tetragonal LiLa2Rh2 (P4/mbm) by r²SCAN => density 7.08 g/cm3, energy above the lowest-energy combination of other phases 108 meV per atom, E_coh 4.61 eV/atom, D(E_F) 0.60 per eV per atom
monoclinic K2Zn3O4 (C2/c) by r²SCAN => density 4.30 g/cm3, energy above the lowest-energy combination of other phases -17 meV per atom, E_coh 3.53 eV/atom
triclinic KVTeO5 (P-1) by r²SCAN => density 3.41 g/cm3, energy above the lowest-energy combination of other phases 13 meV per atom, E_coh 4.74 eV/atom
orthorhombic LiIrSe2 (Pnma) by r²SCAN => density 8.48 g/cm3, E_coh 4.15 eV/atom
pyrite-type PtBi2 (Pa-3) by r2SCAN+rVV10 => density 13.34 g/cm3, energy above the lowest-energy combination of other phases 7 meV per atom, E_coh 4.01 eV/atom, D(E_F) 0.27 per eV per atom [experiment: density 13.526 g/cm³ (pyrite, 298 K)]
orthorhombic Pd3PtSe (Cmcm) by r²SCAN => density 11.24 g/cm3, energy above the lowest-energy combination of other phases 54 meV per atom, E_coh 4.23 eV/atom, D(E_F) 0.96 per eV per atom
LaPtGe3 (I4mm) by r²SCAN => density 9.02 g/cm3, energy above the lowest-energy combination of other phases 11 meV per atom, E_coh 5.05 eV/atom, D(E_F) 0.25 per eV per atom
orthorhombic BaPt (Cmcm) by r²SCAN => density 9.33 g/cm3, energy above the lowest-energy combination of other phases 50 meV per atom, E_coh 4.69 eV/atom, D(E_F) 0.08 per eV per atom